First-principles data

SrLi (P4/mmm) by PET-OMAD-S (machine-learned potential) → GH 7.63 GPa, Young's modulus (Voigt–Reuss–Hill average) 18.92 GPa, maximum zone-centre vibrational frequency of the computational cell 231.8 cm⁻¹, Hill-averaged Poisson ratio 0.240, speed of sound (longitudinal, polycrystalline) 3.219 km s⁻¹, aggregate shear-wave velocity VS 1.882 km s⁻¹
TiMoCN (P31m), with the lattice vectors of HfMoCN by PBEsol → phonon-induced electrical resistivity parallel to the basal plane at room temperature 150.7 micro-ohm cm, 300 K lattice-scattering resistivity along c 83.61 micro-ohm cm, total EPC strength λ 0.891, average distance an electron travels between collisions at room temperature 1.726 nm
CaBi2S3O (Cm) by r²SCAN → one-third of the trace of the high-frequency dielectric tensor 6.773, directionally averaged long-wavelength refractive index 2.603
Mg3SSe2 (Immm), (001) biaxial strain, ε = -1% by PET-OMat-S (machine-learned potential) → E(ε) − E(0) 1.719 meV per atom, average in-plane stress (σxx + σyy)/2 (tensile > 0) -1.415 GPa
YMn2Si2 (Fmmm) by HSE06 → total magnetic moment per atom 1.6 μ_B/atom
Hg6Se5S (C2) by GW (G0W0@r2SCAN) → calculated Eg 1.7 eV
NiPSe3 (C2/m), +3.6% (001) biaxial strain, out-of-plane dimension fixed by optB86b-vdW (remark: not the ground state) → total magnetic moment per atom 0.3 μ_B/atom
K2CaZnSTe2 (Cm) by PET-OMat-S (machine-learned potential) → formation energy -1.1 eV per atom
Sc3AuZn3Si2 (P-62m) by BEEF-vdW → calculated Eg 0.0 eV
MgScCo2Ni2 (Imm2) by HSE06 → calculated Eg 0.0 eV
Mg2CdZnTe4 (I-42m) by PET-OMAD-S+D3(BJ) (machine-learned potential) (remark: without LO-TO splitting) → top zone-centre optical mode 275 cm⁻¹
ZrRuPdGa (F-43m) by HISS → DOS within ~0.2 eV of EF 0.550 states/eV per atom, avg. Fermi velocity vF 4.933 10⁵ m/s